Calculated properties

HfF4(100), top Hf atom (originally bonded to 6 F) carrying 1 OiPr (the surface has 1 F fewer), 1.52 nm² cell by r²SCAN+rVV10 -> Bader charge of the Hf atom 2.83 e, Σq_Bader over the ligands -0.49 e, outward relaxation of the Hf atom 0.02 Å, smallest bond length linking the hafnium atom to the surface 2.03 Å, remaining surface coordination of the Hf atom, ligands excluded 5
•Si≡SiO2 dangling-bond center close to the interface between SiO2 and (110)-oriented Si0.75Ge0.25 biaxially strained to Si, 1.4 Å into the amorphous SiO2 from interface 1, total charge 0, reaction: Si• + NH3 → Si-NH2 + H by r²SCAN (remark: one path at one site in one model; the released atom ends up bonded, not free; an end point may not be fully relaxed; the path dips below its end; not checked against measurements) -> total-energy change from initial to final state -0.50 eV
GeCl4 adsorbed on α-cristobalite SiO2(101) with 2.4 OSiMe3 and 2.4 OH per nm², coverage 0.61 per nm², intact by r²SCAN+rVV10 (remark: distant slab atoms move, so it may depend on the cell's size; one of several forms of this termination) -> substrate deformation energy E_def,sub 0.09 eV, deformation energy of the adsorbate 0.01 eV, E_int between the deformed adsorbate and surface -0.49 eV, dispersion component of the adsorption energy from the nonlocal correlation functional -0.34 eV, zero-point vibrational energy difference upon adsorption 0.01 eV, harmonic wavenumber of the highest-frequency adsorbate mode 449 cm^-1
MoSi2 in I4/mmm, Ag impurity, rich limits set by the pure elements or spontaneous vacancies, ignoring other compounds by PBEsol on r²SCAN geometries (remark: the same calculation in r2SCAN missed its lab check; may not be converged with the cell's size; this route is in doubt) -> Q (V_Mo mechanism, equilibrium, Mo-rich, from the most stable site) 11.94 eV, activation energy for Si-vacancy-mediated diffusion at equilibrium under Mo-rich conditions, referenced to the most stable site 2.68 eV, activation energy for Mo-vacancy-mediated diffusion at equilibrium under Si-rich conditions, referenced to the most stable site 8.09 eV, Q (V_Si mechanism, equilibrium, Si-rich, from the most stable site) 4.24 eV
gas-phase DEA reaction CFBr3 + e⁻ → CBr3⁻ + F by CCSD(T)//ωB97X-D3(BJ) (remark: not checked against measurements) -> thermochemical threshold at 0 K 2.02 eV
amorphous In-Zn mixed oxide with a molar In-to-Zn ratio of 2:1, O vacancy (charge +1; the missing O was bonded to 2 In and 2 Zn; nearest metals In at 1.8 Å, Zn at 2.3 Å, Zn at 2.6 Å, In at 2.6 Å and Zn at 3.3 Å) by r²SCAN (remark: not checked against measurements; a learned potential made the glass; it may ionize in a larger cell; this form is never the stable one in HSE06) -> RMS field spread σB of the whole In, Ga and H EPR hyperfine pattern about its center of gravity 422.8 mT, second-moment width √M2 of the full In, Ga and H ESR hyperfine envelope omitting the nucleus with the largest share of M2 15.5 mT, PR_spin (fraction of cell, ≈170 atoms) 0.044
InGaZnO4 in P2/m, S-for-O substitution, with its cations ordered, on the O site with 1 Ga + 3 In neighbours at a mean 2.15 Å, net spin 0 μB at charge +6 and 1 μB at charge +5, in a metastable form at charge +6 by DD-r²SCAN (remark: it has rearranged away from the named sites; the same atoms are lower as another defect; one charge is never the lowest (negative U); an unsure charge correction) -> (6+/5+) CTL above the VBM 1.91 eV, (6+/5+) CTL below the CBM 2.18 eV
otherwise bare Y2O3(111) slab in the bixbyite structure carrying 3.1 adsorbed HCl per nm², removal of one surface atom as YCl3(g), 1.94 nm² cell by RPBE//r²SCAN+rVV10 (remark: not checked against measurements; a rebuilt layer, which a real surface needn't reach; an upper bound) -> minimum removal energy over the sites sampled, any ligands coming from the surface 4.95 eV
a free-standing (001) film of 6 cation layers cut from monoclinic (P21/c) Hf0.5Zr0.5O2, Hf and Zr in alternate planes, with 1 × (O replaced by NH) on each face per 27 Å² cell by r²SCAN+rVV10 (remark: not checked against measurements; sensitive to the arrangement of H) -> average metal–oxygen bond distance for O bonded to 4 cations on the side with the higher vacuum level 2.23 Å, average net Bader charge of O with 4 cation neighbors at the face with the higher E_vac -1.37 e
surface step RhCl(CO)2* + Al* → Rh(CO)2* + AlCl* on the (111) face of rhodium by rev-vdW-DF2 (remark: the saddle is only one stage's, and another may be higher; DFT didn't follow the whole path) -> Rh-Cl bond length in the transition state (breaking bond) 2.39 Å, TS Cl···Al distance (bond formation) 3.13 Å, magnitude of the TS imaginary frequency with the slab atoms held fixed 84 cm^-1, net Bader charge on the adsorbate in the activated complex 0.61 e, ZPE correction to the forward barrier -0.01 eV
zinc-blende Si0.5Ge0.5 in F-43m, interstitial Fe atom, an ordered alloy, charge +1, spin 3/2, about C3v symmetry, nucleus: Si with 4 Ge at 2.40 Å, 4.62 Å from the atom with the most spin, mean of 3 alike by HSE06 -> spin density integrated over the atom's Voronoi cell 0.004 electrons, net s-electron spin within the atom's projector augmented-wave sphere 0.001 electrons, PAW-sphere p spin population of the atom 0.002 electrons
gas-phase reaction AlBr3 + HF → AlFBr2 + HBr by r²SCAN-D4//PBE0-D3(BJ) -> reaction enthalpy at 298 K -25.7 kJ mol⁻¹
O vacancy near the interface of SiO2 on Si3N4, 5.2 Å into the amorphous SiO2 from interface 2, at a site bonded to 2 Si by HSE06 (remark: one site in one model; one charge is only metastable; this method missed its lab check; includes rebonding) -> ε_vert(+1→0) − E_VBM(a-Si3N4) 4.22 eV, E_relax after vertical transition (+1 → 0) 4.47 eV, 1D configuration coordinate offset ΔQ, charge states +1/0 10.7 amu^½ Å
fluorine-passivated Si(100)-2×1 surface with one fluorine atom on each dimer atom, etch step (*Si)2(*SiF)CF + F2(g) → (*Si)2CF2 + *SiF2 (F2 breaking the C-Si dimer bond; C in place of the reacting Si atom), 1.18 nm² cell by r²SCAN+rVV10 -> change in outward dipole moment per cell after the reaction step and removal of any gaseous product, relative to the surface before the step -0.02 e Å
amorphous In-Zn mixed oxide with a molar In-to-Zn ratio of 1:5, O atom (bonded to 2 In and 2 Zn; 3.37 Å from the defect) at an O vacancy holding two H (charge +2; as one H on metal and a hydroxyl; the missing O was bonded to 3 In; nearest metals In at 2.1 Å, In at 2.2 Å, In at 2.9 Å, Zn at 3.5 Å and In at 3.6 Å) by HSE06 on r²SCAN geometries (remark: such values missed their lab check; a learned potential made the glass; the sign means little, as η is near 1) -> ¹⁷O NMR quadrupolar coupling parameter C_Q 1.03 MHz
interstitial F in the subsurface of Al-terminated θ-CuAl2(001), the most weakly bound atom of an adsorbed layer of 5.5 F atoms/nm² (4 per cell), with the others left on the surface, most stable site 2.15 to 5 Å deep by rev-vdW-DF2 -> F height above the topmost atoms of the clean surface -4.40 Å, distance from the fluorine atom to its nearest aluminum neighbor 1.82 Å, nearest-neighbor F–F distance between this atom and the rest of the layer 6.94 Å, Bader charge on F -1.05 e
second intermediate in the aqueous cleavage of the B-N bond of B(OH)2-NHBH2 (a cluster model of boron nitride) by water (helped by H3PO4), 3 further explicit waters, etchant at 1 mol/L, associative path; at this point: adduct by B3LYP-D4/C-PCM -> B–N distance to the leaving group 1.736 Å
acid hydrolysis of the Si–N bond in the silicon nitride cluster model Si(NH2)F2-NHSiH3 by H3O⁺ in aqueous solution, 3 further explicit waters, etchant at 1 mol/L, associative path by PBE0-D3(BJ)/SMD//B3LYP-D4 (remark: this method missed its lab check; in ωB97M-V/SMD it lies below a neighboring minimum, so is no barrier from that side) -> G_rel of the 2nd TS (H transfer, 25 °C, reference: reactants at infinite separation) -13.0 kJ mol⁻¹
self-trapped hole center in the peroxide configuration (q = +2) in amorphous In-Ga-Zn oxide (4:1:1 cation ratio), on atoms within a few Å of an O site at the top of the valence band, originally bonded to Zn at 2.01 Å, Zn at 2.02 Å, In at 2.13 Å, In at 2.27 Å by HISS (remark: a learned potential made the glass; not checked against measurements, and a related check on crystals missed; one site in one model) -> (2+/0) CTL below the CBM 1.47 eV, (2+/0) CTL above the VBM 1.51 eV
tetragonal HfO2 in P42/nmc with Y at 3.12% and Sc at 3.12% of the cation sites and O vacancies at 1.56% of the O sites for charge neutrality, stress-free, one quasi-random Hf30YScO63 cell by r²SCAN+rVV10 (remark: not checked against measurements; the tetragonal cell is distorted, and is tetragonal only on average) -> average high-frequency dielectric constant ε∞ 4.69
3C-SiC in F-43m, interstitial Fe atom, charge +2 by r²SCAN -> isotropic on-site force constant of Fe 33.6 eV/Å²
Co(acac)2 adsorbed on Al/Co-terminated CoAl(110), acac: acetylacetonate by optB88-vdW//rev-vdW-DF2 (remark: the same calculation in rev-vdW-DF2 missed its lab check on binding energies) -> Gibbs adsorption energy within the harmonic approximation at 200 °C and 10 Pa -0.84 eV, Gibbs adsorption energy within the harmonic approximation at 300 °C and 10 Pa -0.47 eV, Gibbs adsorption energy within the harmonic approximation at 400 °C and 10 Pa -0.11 eV
gaseous CF3CHO, name: trifluoroacetaldehyde by ωB97M-V without VV10//ωB97X-D3(BJ) -> dipole moment 1.74 D, orientationally averaged static electronic polarizability 4.71 Å^3
a-In-Sn-Zn-O with an In:Sn:Zn atomic ratio of 3:1:2 by r²SCAN (remark: a learned potential made the glass; not checked against measurements) -> mean electron effective mass, me* 0.201 m_0, high-frequency dielectric constant 4.46, density 6.55 g/cm³
a free-standing (100) film of 6 cation layers cut from monoclinic (P21/c) ZrO2, with 2 NH3 taken up on each face per 28 Å² cell by HSE06 on r²SCAN+rVV10 geometries (remark: not checked against measurements) -> surface energy σ (mean of both faces, relative to the crystal and free NH3 at 0 K) 0.57 J/m^2, relative energy ΔE taking the bulk m-phase (P21/c) and isolated NH3 at 0 K as zero 164.6 meV per cation, average adsorption energy E_ads per NH3 molecule, referenced to the clean slab (negative if favourable) -0.910 eV
single Bi atom on freestanding monolayer h-BN with a tetravacancy (one N and its three nearest neighbours missing) by HSE06+rVV10 on r²SCAN+rVV10 geometries (remark: the same calculation in r2SCAN+rVV10 missed its lab check) -> binding energy at the global-minimum site with respect to the free atom, positive if bound 6.55 eV, energy of the transition state for crossing the sheet, with the free atom as zero -6.41 eV, ΔE at the most stable site, relative to an adatom on the defect-free sheet -6.36 eV, relative energy of the pass-through transition state (zero: adatom on pristine sheet) -6.22 eV
surface reaction N2H4(ads) → NH2NH(ads) + H(ads) on Cp-covered Mo(110) (2.3 Cp nm⁻²), 1.75 nm² cell by harmonic transition-state theory on rev-vdW-DF2 (remark: this method missed its lab check on clean surfaces' barriers; the barrier may be too high, as the path starts above the reactants' lowest state; any barrier to entering the layer is left out) -> log10 of the reactive sticking coefficient at 300 °C, neglecting site blocking by the layer 0.0
clean Al(111) surface after uptake of 21.8 H atoms/nm², 0.83 nm² cell by r²SCAN+rVV10 (remark: a rebuilt layer, which a real surface needn't reach) -> number of broken back bonds per cell 23
LiIrGa2 in Fm-3m, (111) top surface, current in that plane and perpendicular to [10-1], single crystal with fully diffuse surfaces by r²SCAN + a Boltzmann size-effect model (remark: not checked against measurements; its bulk resistivity comes from a calculation that missed its lab check) -> square-wire resistivity at 295 K and 5 nm linewidth 33.5 uOhm cm, square-wire resistivity at 295 K and 10 nm linewidth 25.2 uOhm cm, square-wire resistivity at 295 K and 20 nm linewidth 21.2 uOhm cm
alpha-Al2O3 in R-3c, C on O's site, charge -1, 1 unpaired electron, no free-carrier scattering, averaged over directions by r²SCAN + T-matrix and Boltzmann transport (remark: this method missed its lab check on dopants that give free carriers; the defect's scattering is probably a little low; leaves out scattering by the defect's spin or reorientation) -> defect density required to reduce the lattice thermal conductivity by 10% at 300 K 1.6e+20 per cm³
BN in F-43m, interstitial Mo atom by HSE06 (remark: a lower state may be missing; less sure for a partly filled d or f shell; a charge may not be stable; the host's gap may be too narrow; this method missed its lab check) -> (3+/2+) CTL above the VBM 1.48 eV, (3+/2+) CTL below the CBM 4.31 eV
La3Pt4 in R-3, r2SCAN structure by PBEsol -> Fermi velocity averaged over the Fermi surface 3.65 ×10⁵ m/s